{"formula": "Zn+V co-substituted AlN in the zinc blende structure (cation site fractions: Zn 16.7%, V 8.33%)", "case": "zero external stress, random alloy modelled by one Al₃₆Zn₈V₄N₄₈ SQS", "xc": "HSE06 on r2SCAN+rVV10 geometries", "remark": "not checked against measurements", "VBM relative to wurtzite, aligned at the anions [eV]": 0.34, "lowest unoccupied level relative to that of the wurtzite phase, aligned at the anions [eV]": -0.45}
{"formula": "bare TiN(100)", "case": "N atom (bonded to 2 C and Hf, and to Ti of the surface; N-C 1.46 to 1.47 Å, N-Hf 2.29 Å, N-surface Ti 2.28 Å; one of 2 alike) of intact adsorbed HfCp(NMe2)3, coverage 0.86 per nm²", "xc": "RPBE ΔSCF on r2SCAN+rVV10 geometries", "remark": "its lab check passed, but had no case like this; the hole is probably overscreened in this small cell", "N 1s core-level binding energy (CLBE, Fermi-level reference, aligned to one measured peak) [eV]": 399.10, "N 1s binding energy shift relative to the substrate peak [eV]": 1.88}
{"formula": "amorphous InGaZnO4 of low density (5.53 g/cm³)", "case": "O atom (bonded to 2 In and 2 Zn; 3.30 Å from the defect) at an O vacancy (charge +2; the missing O was bonded to 3 In; nearest metals In at 2.3 Å, In at 2.4 Å, In at 3.0 Å, Ga at 3.5 Å and In at 3.6 Å)", "xc": "r2SCAN meta-GGA", "remark": "not checked against measurements; a learned potential made the glass; includes a lasting rearrangement of the glass; without the cell's charged background, about 0.2 eV higher per unit of positive charge; with the core hole its sign may differ", "initial-state oxygen 1s core-electron binding energy minus its mean value in the film without defects [eV]": 0.62, "change in the atom's initial-state O 1s binding energy on introducing the defect [eV]": 0.42}
{"formula": "AlN(0001) with 75% of the surface Al atoms terminated by NH₂ and 25% by NH₃", "case": "etch step *Al + *NH2 + HCl(g) + H2O(g) → *Al-Cl + H2O(g) + NH3(g) (HCl turning NH2 into NH3, with H2O as the proton's relay), 1.00 nm² slab cell", "xc": "rev-vdW-DF2//r2SCAN+rVV10", "remark": "not checked against measurements; the polar slab has an unscreened field", "total binding energy of the two co-adsorbed molecules before reaction (negative if bound) [eV]": -0.82, "reaction energy from the separated reactants to the separated products [eV]": -1.05, "energy of the adsorbed product state with respect to the separated reactants [eV]": -1.67, "desorption energy of the two gaseous products together [eV]": 0.62}
{"formula": "an isolated pair of neutral Be and Cr atoms", "case": "lowest electronic state found, relative to the separate atoms", "xc": "scalar-relativistic ωB97M-V", "remark": "not checked against measurements", "interaction energy at a separation of 0.07 Å [eV]": 12038.7, "interaction energy at a separation of 0.1 Å [eV]": 7094.2, "interaction energy at a separation of 0.125 Å [eV]": 4986.7, "interaction energy at a separation of 0.15 Å [eV]": 3682.4, "interaction energy at a separation of 0.2 Å [eV]": 2178.0, "interaction energy at a separation of 0.25 Å [eV]": 1366.9}
{"formula": "zircon-type HfSiO₄", "case": "vacant Si site, total magnetic moment 1 μB for q = -1 and 2 μB for q = -2, metastable configuration at q = -2", "xc": "DD-r2SCAN", "remark": "one charge is never the lowest (negative U)", "ΔQ (-1/-2) [amu^½ Å]": 3.71, "maximum ionic displacement between the -1 and -2 charge states [angstrom]": 0.17}
{"formula": "Si", "sg": "Fd3̄m", "case": "Si-site B impurity at the 90-degree Shockley partial dislocation, Burgers vector 1/6⟨112⟩, line along ⟨110⟩, glide plane (111), core structure: glide set, with the single-period reconstruction, one defect per 15.4 Å of line", "xc": "r2SCAN meta-GGA", "dNN(B) at the dislocation core, q = -1 [angstrom]": 2.02, "Löwdin atomic charge of B at the dislocation core (defect charge state -1) [e]": -0.81, "distance r from the core center, most stable site, charge state -1 [angstrom]": 3.7, "excess Voronoi cell volume in the defect-free core at its preferred segregation site (charge state -1) [%]": -6.1}
{"formula": "Si-doped monoclinic ZrO₂ (P21/c) with 3.12% of cation sites doped and uncompensated O vacancies on 3.12% of O sites", "case": "zero external stress, random alloy modelled by one Zr₃₁SiO₆₂ SQS", "xc": "r2SCAN+rVV10", "β angle [°]": 99.2, "volume/cation [Å3]": 34.95}
{"formula": "gas-phase reaction GaCl2(OSiH3) → GaCl(OSiH3) + Cl", "xc": "PBE0-D3(BJ)", "Ga-Cl bond distance to the departing ligand in the reactant complex [angstrom]": 2.109, "summed Wiberg-Mayer bond order to the departing ligand": 0.98, "compliance-based force constant of the bond that breaks [N/m]": 261, "net charge on the dissociating ligand in the undissociated reactant from Bader analysis [e]": -0.56, "ΔE_elec for dissociation into unrelaxed fragments [kJ/mol]": 411}
{"formula": "silanol-terminated SiO₂(101) in the α-cristobalite structure, αOH = 4.9 OH/nm² (single silanols only)", "case": "reaction O-H* + Hf(OMe)4 → O-Hf(OMe)3* + MeOH (first ligand exchange), in-plane supercell area 1.63 nm²", "xc": "r2SCAN+rVV10", "d(Hf-O) of the new bond, product [angstrom]": 1.95}
{"formula": "gas-phase DEA reaction BCl(PH₃) + e⁻ → B(PH₃)⁻ + Cl", "xc": "r2SCAN-D4//ωB97X-D3(BJ)", "remark": "not checked against measurements; a ground state's spin is unsure; the neutral has a lower form", "thermodynamic threshold energy at 0 K [eV]": 3.63}
{"formula": "perovskite SrTiO3 with 1 La for Sr and 1 N for O in 4 formula units", "case": "lowest arrangement found, stress-free, space group P1", "xc": "DFT-LDA", "remark": "not checked against measurements", "calculated Eg [eV]": 1.2}
{"formula": "vacant O site in amorphous Ga–Zn oxide (Ga:Zn = 1:1)", "case": "simulation cell of 162 atoms, sample ID 7", "xc": "HSE06 hybrid DFT", "remark": "a learned potential made the glass; not checked against measurements", "Em (long-range, from the deepest site), q = +2 [eV]": 1.82}
{"formula": "monoclinic (P21/c) ZrO2 with Ca on 3.12% of the cation sites and compensating vacancies on 1.56% of the O sites", "case": "clamped to the polar phase's (001) plane at 0% biaxial strain, in its own lowest orientation, one quasi-random Zr31CaO63 cell", "xc": "DFT (PBEsol)", "remark": "not checked against measurements", "shortest axis of the pseudocubic unit cell [angstrom]": 5.055, "intermediate-length cell edge in the pseudocubic setting [angstrom]": 5.259, "length of the longest pseudocubic cell edge [angstrom]": 5.298}
{"formula": "gas-phase dissociative electron attachment e⁻ + TeEtCl → TeEt + Cl⁻", "xc": "CCSD(T)//ωB97X-D3(BJ)", "remark": "not checked against measurements", "thermodynamic threshold energy at 0 K [eV]": -0.89}
{"formula": "Si-C bond breaking by acid hydrolysis (H₃O⁺, aqueous) in the SiF₃-CH₃ cluster model of a low-dielectric-constant organosilicate", "case": "4 additional explicit water molecules, 1 M etchant, associative mechanism", "xc": "LC-ωPBE-D3(BJ)/SMD//B3LYP-D4", "remark": "this method missed its lab check; probably too high, as the hydronium must stay beside the bond", "free energy of the pre-reaction complex with respect to the isolated reactants at 25 °C [kJ/mol]": 31.7, "relative Gibbs energy of TS1 (Si-O bond forming and H transfer, 25 °C, separated reactants taken as zero) [kJ/mol]": 74.6, "ΔG(INT) vs. separated reactants (adduct, 25 °C) [kJ/mol]": 68.0, "Gibbs energy of the second transition state relative to the separated reactants (Si-O forms, Si-C breaks and H transfer, 25 °C) [kJ/mol]": 168.0, "ΔG of the product complex vs. separated reactants (25 °C) [kJ/mol]": -35.3}
{"formula": "reaction tmm* → CH2C(CH)CH2* + H* on Al-terminated θ-CuAl2(001)", "case": "tmm: trimethylenemethane", "xc": "optB88-vdW//rev-vdW-DF2", "remark": "not checked against measurements; the surface itself rearranges", "ΔE_rxn (species adsorbed separately) [eV]": 0.67}
{"formula": "amorphous In-Ga-Zn-O (In:Ga:Zn = 1:3:2)", "case": "random O atom, undefected", "xc": "LAK with a full core hole on r2SCAN geometries", "remark": "such values missed their lab check; a learned potential made the glass", "site-averaged oxygen K-edge X-ray absorption onset for the 3 atoms bound to 2 indium and 1 gallium (taken at 0.25 Mb after 1 eV broadening and calibration to the experimental peak of ZnO) [eV]": 531.43, "O K-edge XAS onset energy averaged over the 3 sites coordinated by 1 In, 1 Ga and 1 Zn (at a cross section of 0.25 Mb, broadened by 1 eV, aligned to the experimental ZnO peak) [eV]": 531.95, "spectral center of mass of the oxygen K-edge XAS within 528–548 eV, after 1 eV broadening and alignment to the measured ZnO peak, mean over 32 sites [eV]": 538.63, "lowest O K-edge XAS centroid among 32 sites (528–548 eV window, 1 eV broadening, aligned to the experimental peak of ZnO) [eV]": 538.17, "highest O K-edge XAS centroid among 32 sites (528–548 eV window, 1 eV broadening, aligned to the experimental peak of ZnO) [eV]": 539.31, "1σ width of the distribution of O K-edge spectral centroids over 32 absorbing sites [eV]": 0.26}
{"formula": "gaseous RuCl2(CO)3", "case": "name: tricarbonyldichlororuthenium", "xc": "ωB97X-D3(BJ)", "stockholder (Hirshfeld) charge on Ru [e]": 0.40, "Hirshfeld charge on each Cl atom [e]": -0.29, "lowest CO ligand charge (Hirshfeld) [e]": 0.05, "most positive stockholder (Hirshfeld) charge on a single carbon monoxide ligand [e]": 0.07}
{"formula": "ZrSi₂", "sg": "Cmcm", "case": "substitutional Si on the Zr sublattice paired with a single Zr vacancy", "xc": "r2SCAN meta-GGA", "remark": "this method missed its lab check on diffusion in compounds", "effective E_f of the defect in stoichiometric material at 300 °C [eV]": 2.80}
{"formula": "HfO₂ (Pbcn, SG 60) with erbium at 6.25% of cation sites, charge neutrality being kept by oxygen vacancies at 1.56% of oxygen sites", "case": "zero external stress, random alloy modelled by one Hf₃₀Er₂O₆₃ SQS", "xc": "r2SCAN meta-GGA", "remark": "not checked against measurements", "shortest axis of the pseudocubic unit cell [angstrom]": 4.940, "intermediate-length cell edge in the pseudocubic setting [angstrom]": 5.233, "length of the longest pseudocubic cell edge [angstrom]": 5.718}
{"formula": "the gas-phase reaction TeCl → Te + Cl", "xc": "a collision-limit estimate on ωB97M(2)//PBE0-D3(BJ)", "remark": "not checked against measurements; spin-orbit coupling is treated only roughly", "upper limit of log10 k∞ (k∞ in s⁻¹) at 200 °C": -13.8, "upper limit of log10 k∞ (k∞ in s⁻¹) at 300 °C": -8.8, "upper limit of log10 k∞ (k∞ in s⁻¹) at 400 °C": -5.3}
{"formula": "pristine W(110)", "case": "ordered monolayer of the phosphonic acid C6H7O3P (R-PO(OH)2 → RPO3* + H2, R = phenyl), 3.54 × 10¹⁴ molecules/cm², 1 per cell", "xc": "rev-vdW-DF2", "remark": "this kind of calculation missed its lab check; such changes were mostly too negative", "change in work function after coating (Δφ) [eV]": -1.83}
{"formula": "gaseous CoMe(CO)3", "case": "name: tricarbonyl(methyl)cobalt", "xc": "ωB97M-V without VV10//ωB97X-D3(BJ)", "remark": "not checked against measurements; a ground state's spin is unsure", "mean static electronic polarizability volume α′ [Å3]": 13.3}
{"formula": "the gas-phase dissociation SiCl(OMe)3 → Si(OMe)3 + Cl", "xc": "r2SCAN-D4//ωB97X-D3(BJ)", "remark": "not checked against measurements", "bond dissociation energy D_0 [eV]": 5.03}
{"formula": "Co₃HfB₂", "sg": "P6/mmm", "case": "r2SCAN-optimized geometry", "xc": "HSE06 + Boltzmann transport with a constant relaxation time", "remark": "the same calculation in r2SCAN missed its lab check on Hall coefficients for a constant mean free path; the lattice has imaginary phonons at 295 K in one or more functionals; so anisotropic that a polycrystal's value can lie far from the mean", "ordinary RH at 295 K (H ∥ a, low-field limit, negative if electron-like) [×10⁻¹⁰ m³/C]": 0.238, "low-field ordinary Hall coefficient RH at 295 K for B ∥ c [×10⁻¹⁰ m³/C]": 0.984, "orientationally averaged weak-field ordinary Hall coefficient at 295 K [×10⁻¹⁰ m³/C]": 0.487}
{"formula": "reaction Ti(N(CH3)2)* + H* → Ti* + HN(CH3)2* on Si-terminated C54-TiSi2(111)", "xc": "harmonic transition-state theory on RPBE//rev-vdW-DF2", "remark": "only an estimate, as no saddle converged", "log10 of the forward rate constant in site⁻¹ s⁻¹ at 200 °C and unit coverages": 1.2, "log10 of the forward rate constant in site⁻¹ s⁻¹ at 300 °C and unit coverages": 3.3, "log10 of the forward rate constant in site⁻¹ s⁻¹ at 400 °C and unit coverages": 4.7, "log10 of the reverse reaction rate per site in s⁻¹ at unit coverages and 300 °C": 11.2}
{"formula": "C on Si's site near the interface of nitrided SiO2 on the polar faces of 4H-SiC", "case": "5.8 Å into the 4H-SiC from interface 1, the Si face, (0001), of 4H-SiC against nitrided SiO2, at a site bonded to 4 C", "xc": "HSE06 hybrid DFT", "remark": "one site in one model; one charge is only metastable; this method missed its lab check", "defect level (0/-2) above EV of 4H-SiC [eV]": 3.40, "ε(0/-2) relative to the conduction band minimum of 4H-SiC, measured downward [eV]": -0.27, "Fermi level above the amorphous SiO₂ VBM at which charge states 0 and -2 have equal formation energy [eV]": 5.89, "thermodynamic transition level (0/-2), energy below the conduction band minimum of amorphous SiO₂ [eV]": 1.58, "defect level (-1/-2) above EV of 4H-SiC [eV]": 3.33, "ε(-1/-2) relative to the conduction band minimum of 4H-SiC, measured downward [eV]": -0.19}
{"formula": "gas-phase ion-pair formation e⁻ + CH2NHMe → NHMe⁺ (rearranged) + CH2⁻ + e⁻", "case": "parent molecule: methylaminomethyl radical", "xc": "CCSD(T)//ωB97X-D3(BJ)", "remark": "not checked against measurements", "thermodynamic threshold energy at 0 K [eV]": 9.51}
{"formula": "gaseous RuMe(CO)2", "case": "name: dicarbonyl(methyl)ruthenium", "xc": "ωB97M-V without VV10//ωB97X-D3(BJ)", "remark": "not checked against measurements", "mean static electronic polarizability volume α′ [Å3]": 12.2}
{"formula": "amorphous Si₃N₄ surface with 4.3 NH₂ nm⁻² and 4.3 NH nm⁻²", "case": "reaction Si(OH)(OtBu)3 → C12H27O4Si* + H* (by O-H scission, opening one of the surface's Si-N bonds; Si(OH)(OtBu)3 = tris(tert-butoxy)(hydroxy)silane), in-plane cell area 1.16 nm², pressure of the gas 10 Pa", "xc": "transition-state theory on HSE06-D3(BJ)//r2SCAN+rVV10", "remark": "r2SCAN+rVV10 missed its lab check on sticking probabilities; a lower path may exist; crowded by its periodic images; its edge-sharing tetrahedra may be unusually reactive; one patch of a glass that a learned potential made; the slab has a lower form", "Arrhenius activation energy of the reaction from the adsorbed state at 250 °C [eV]": 0.96, "log10 of the forward rate constant from the adsorbed state (s⁻¹) at 250 °C": 3.3, "lg(k_rev/s⁻¹), T = 250 °C": 1.2, "log10 of the forward rate per site in s⁻¹ at 250 °C, ignoring the reverse reaction": 2.2}
{"formula": "gas-phase reaction Ru(tmm)(CO)2 + Si(OOH)(OSiH3)3 → RuH(OOSi(OSiH3)3)(tmm)(CO)2", "case": "second reactant: a molecular model of a hydroperoxide; surface modeled: silica; tmm: trimethylenemethane", "xc": "transition-state theory with Eckart tunneling on r2SCAN-D4//ωB97X-D3(BJ)", "remark": "not checked against measurements; the pair has a much lower bound form, so the molecule may stay on the site instead", "log10 of the high-pressure-limit rate constant (cm³ molecule⁻¹ s⁻¹) at 100 °C": -20.5, "log10 of the high-pressure-limit rate constant (cm³ molecule⁻¹ s⁻¹) at 200 °C": -19.8, "log10 of the high-pressure-limit rate constant (cm³ molecule⁻¹ s⁻¹) at 300 °C": -19.3, "log10 of the high-pressure-limit rate constant (cm³ molecule⁻¹ s⁻¹) at 400 °C": -19.0}